First-principles data

Al3Co3Pt2 in R-3m (at the lattice parameters of Co3Pt2Ni3) was studied in HSE06 hybrid DFT, where its calculated bandgap energy equals 0.00 eV.
GeMg2N4Si in I-42m was studied in r2SCAN meta-GGA, where its volumetric mass density equals 3.864 g/cm^3, its mean nearest-neighbor separation equals 1.853 Å, its lattice parameter a equals 4.318 Å, its c-axis lattice parameter equals 9.466 Å and its average of the 4 shortest interatomic distances from the Mg site equals 2.040 Å.
MgO6TaV in Cm was studied in HSE06 hybrid DFT, where its heat of formation equals -2.72 eV per atom.
Pd3Pt3Y2 in Pmmm was studied in SevenNet-0 (machine-learned potential), where its mean atomic volume equals 17.7 Å^3/atom.
Within GW (G0W0@HSE06), Na2Se5 in C2/m (strained +1.5% in shear between [001] and [010]) is found to have a photon energy at which the absorption coefficient reaches 10 μm⁻¹ of 2.210 eV, a reflectivity at 589 nm of 34.82 %, a 589 nm refractive index of 3.853, a k at 589 nm of 0.305, a 193 nm refractive index of 1.486 and a k at 193 nm of 1.521.
Within r2SCAN+D3(BJ), BiTe2Cl4 in P-1 (remark: doubtful) is found to have a hole effective mass (harmonic mean over directions) of 1.715 m_0.
Within HSE12s, Co3Pd4Ni in Pmm2 is found to have a net magnetization of 1.15 μ_B/atom.
Within DFT (PBEsol), CrPt12Zn3 in P4/mmm (-0.5% biaxial strain in the (001) plane) is found to have a mean atomic volume of 14.4 Å^3/atom.